First-principles data

[mBJ] SC16 GaAs (Pa-3), Fe substituting for Ga, 1 in 16: net spin moment of the cell = 5 μB, largest spin moment on one atom = 3.451 μB